First-principles data

Formula & Space group & Case & Functional & Remark & Result \\
\hline
Pd₃Ni & - & film with its surfaces parallel to the (0001) planes, film thickness ~9 Å & PBEsol+DMFT & - & maximum long-time d-shell magnetic moment in the paramagnetic phase 0.924 Bohr magnetons; maximum instantaneous local moment of a d shell 1.046 Bohr magnetons \\
NbVCo2Ge2 & Pm & Ir substituting for Co (site 1 of 8), 1 in 16 & DD-PBE0 & - & calculated maximum gap around the Fermi energy 0.989 eV; calculated energy of the lowest unoccupied state relative to the highest occupied state 0.989 eV \\
monoclinic Mg₄Co & C2/c, no. 15 & (001)-oriented surface, 7.8 Å slab & DFT (PBEsol) & - & net spin moment 0.15 μB per atom \\
monoclinic RhSnTe & P2₁/c, no. 14 & (100)-oriented surface, 11.8 Å slab & HSE06 hybrid DFT & - & electron affinity χ 4.78 eV \\
NiSn & P63/mmc & (11-20) surface, 13.7 Å film & DFT-LDA & doubtful: it includes the strain energy of another functional's geometry & surface formation energy 1.52 J m⁻² \\
wolframite-type ScTaO₄ & - & - & MACE-MPA-0 (machine-learned potential) & - & formation energy per atom -3.37 eV atom⁻¹ \\
CaMgF4 & C2/c & neutral Cu interstitial, 24-atom cell, from the pure elements & r2SCAN+D3(BJ) & doubtful: it includes the strain energy of another functional's geometry & defect formation enthalpy ΔH_f 5.19 eV \\
K2NaCoN6O12 & Fm-3 & neutral O vacancy, 44-atom cell, from the pure elements & SCAN+rVV10 & doubtful: it includes the strain energy of another functional's geometry & defect formation enthalpy ΔH_f 2.20 eV \\
monoclinic SnPt₂O₆ & C2/m, no. 12 & 2D sheet, 1-layer-thick film & HSE06+D3 & - & mean distance to the closest neighbouring atom 2.022 Å; z_max − z_min of the atomic positions 1.958 Å; cell length a 3.125 Å; b lattice parameter 16.20 Å \\
monoclinic NaBaBO₃ & C2/m, no. 12 & neutral point defect V_Na (site 2 of 2), supercell of 48 atoms & r2SCAN+D3(BJ)-ATM & - & calculated maximum gap around the Fermi energy 4.638 eV; calculated energy of the lowest unoccupied state relative to the highest occupied state 0.000 eV \\
monoclinic Ta₅W₂VC₈ & Cm, no. 8 & neutral point defect v_Ta (site 1 of 5), pure-element reservoirs, 48-atom supercell & DFT (PBEsol) & - & defect formation enthalpy ΔH_f 4.16 eV \\
hexagonal RhB & P6₃/mmc, no. 194 & (101̄0)-oriented surface, 5.8 Å slab & DFT (PBEsol) & - & surface formation energy 2.76 J m⁻² \\
PtCu6Zn & P4/mmm & - & MS-B86bl & - & DOS near E_F (about ±0.4 eV) 0.290 states/eV per atom \\
rhombohedral NaAlPb₂O₆ & R3, no. 146 & point defect Pd_Na, 1 out of 4 & SCAN & doubtful: the moment doesn't fit the electron count, so bands are partly filled on this k-mesh & total spin magnetic moment of the cell 1.633 Bohr magnetons; highest spin moment of any atom 1.379 Bohr magnetons \\
cubic Fe₁₃Si₃ & Pm3̄m, no. 221 & - & DFT-LDA & - & DOS near E_F (about ±0.4 eV) 1.024 states/eV per atom; DOS spin polarization near E_F 22.47 %; highest spin moment of any atom 2.313 Bohr magnetons \\
orthorhombic BaCoO₃ & Cmcm, no. 63 & (100)-oriented surface, 5.7 Å slab & vdW-DF-C09 & - & net spin moment 0.40 μB per atom \\